{"compound": "La2NiGa", "space_group": "P21/m", "method": "revTPSS", "mass density [g/cm3]": 6.96, "N(EF) [per eV per atom]": 0.95}
{"compound": "Ti₃Ba₃O₈", "space_group": "C2/m, monoclinic", "method": "r2SCAN+rVV10", "bulk elastic modulus [GPa]": 149}
{"compound": "Cs2NpO4", "space_group": "I4/mmm", "method": "r2SCAN+U", "E_f [eV/atom]": -2.65, "observed": "formation enthalpy = -1788.1 kJ/mol (298.15 K)"}
{"compound": "Pd6CuSb", "space_group": "C2/m", "system": "(001) surface", "method": "r2SCAN", "vacuum work function [eV]": 4.71}
{"compound": "MgHgO2", "space_group": "R-3m", "method": "HSE06 with spin-orbit coupling where it matters, over all directions", "electron effective mass m* [m_0]": 0.44}
{"compound": "LaMgI5", "space_group": "Cmcm", "method": "r2SCAN+rVV10", "E_f [eV/atom]": -1.52}
{"compound": "Ir₃Se₈", "space_group": "R3̄, rhombohedral", "method": "r2SCAN", "calculated energy band gap [eV]": 0.00}
{"compound": "Sc₂Ge₂O₇", "space_group": "Fd3̄m, cubic", "method": "r2SCAN", "volume [A^3/atom]": 10.1}
{"compound": "Mg₂Sc₆O", "space_group": "Fm3̄m, cubic", "method": "r2SCAN+rVV10", "G-modulus [GPa]": 45, "E-modulus [GPa]": 110}
{"compound": "GaScO₃", "space_group": "C2/m, monoclinic", "method": "HSE06", "smallest HSE06 direct gap between the first and second conduction bands near the band edge (up to 5 eV) [eV]": 0.68}
{"compound": "AlCo₃Mn₂", "space_group": "P3̄m1, trigonal", "method": "r2SCAN", "volume [A^3/atom]": 11.4}
{"compound": "Li₂SiO₃", "space_group": "Cmc2₁, orthorhombic", "method": "r2SCAN", "mass density [g/cm3]": 2.55, "E_compound − E_competing phases [meV/atom]": -42, "cohesive energy [eV/atom]": 5.46, "observed": "density = 2.52 g/cm³ (298 K)"}
{"compound": "Sr3IrZn3", "space_group": "Cmcm", "method": "r2SCAN+rVV10", "bulk elastic modulus [GPa]": 46}
{"compound": "C15 Al₂Ca", "space_group": "Fd3̄m, cubic", "system": "(110) face", "method": "r2SCAN", "surface energy [J m-2]": 1.06}
{"compound": "AuPd₂La", "space_group": "Pmma, orthorhombic", "system": "(100) face", "method": "r2SCAN", "vacuum work function [eV]": 3.43}
{"compound": "Co₂LaGeC", "space_group": "Cmcm, orthorhombic", "method": "r2SCAN", "bulk elastic modulus [GPa]": 124}
{"compound": "Zr₃AsO", "space_group": "Cmcm, orthorhombic", "system": "(132) face", "method": "r2SCAN", "surface energy [J m-2]": 1.53}
{"compound": "Cu2ZnSiSeS3", "space_group": "Cm", "method": "r2SCAN", "bulk elastic modulus [GPa]": 84}
{"compound": "ScBiO₄", "space_group": "P2/c, monoclinic", "method": "a fit to the RPA's screening (on r2SCAN's bands)", "inverse screening length [Å⁻¹]": 1.38}
{"compound": "WGa₁₆Bi₇S₃₂", "space_group": "I4, tetragonal", "method": "r2SCAN", "remark": "the magnetic order is undecided", "net spin moment [μ_B/atom]": 0.05}
{"compound": "Cd5Se4S", "space_group": "I-4m2", "method": "r2SCAN", "volume [A^3/atom]": 28.1}
{"compound": "CuCd2InS4", "space_group": "Pmn21", "method": "r2SCAN", "volume [A^3/atom]": 23.2}
{"compound": "Bi2Ge2O7", "space_group": "C2/m", "method": "r2SCAN", "position of the hole polaron level relative to the valence band edge [eV]": 1.06, "self-trapped hole (STH) binding energy [eV]": 0.252}
{"compound": "Cd2InBi5", "space_group": "Cm", "system": "(20-1) surface", "method": "RPBE", "remark": "perhaps lowered by a distortion", "surface energy [J m-2]": 0.10}
{"compound": "Pa₂Pb₂O₇", "space_group": "Cmmm, orthorhombic", "method": "r2SCAN", "volume [A^3/atom]": 15.5}
{"compound": "Fe₁₉Si₁₂O₄₈", "space_group": "P1̄, triclinic", "method": "r2SCAN+U", "G-modulus [GPa]": 65, "E-modulus [GPa]": 168}
{"compound": "Pr2(CN2)NBr", "space_group": "Cmmm", "method": "an optimally tuned hybrid", "remark": "4f levels left out", "calculated energy band gap [eV]": 2.64}
{"compound": "MoSn₈Pb₇Te₁₆", "space_group": "Fmm2, orthorhombic", "method": "r2SCAN+rVV10", "maximum magnetic moment on an individual atom [Bohr magnetons]": 2.85, "Js [T]": 0.04, "magnitude of the spin polarization at the Fermi level [%]": 84, "energy by which FM order is favored over the best competing order [meV per magnetic atom]": 5}
{"compound": "SnTi₂Sc", "space_group": "Cmcm, orthorhombic", "method": "PBEsol", "E_f [eV/atom]": -0.43}
{"compound": "NiFe₈", "space_group": "I4/mmm, tetragonal", "system": "(110) face", "method": "r2SCAN", "remark": "on the Fe side of (110), next to Fe", "r2SCAN H₂O* dissociation barrier [eV]": 0.45, "r²SCAN co-adsorption energy of adjacent H₂O fragments [eV]": -2.07, "ETS for H₂O dissociation in r2SCAN [eV]": -0.044}
{"compound": "Al₄FePu", "space_group": "Pmma, orthorhombic", "system": "(001) face", "method": "r2SCAN", "vacuum work function [eV]": 3.20}
{"compound": "AlCd₂AgSe₄", "space_group": "I4̄2m, tetragonal", "method": "r2SCAN", "volume [A^3/atom]": 26.6}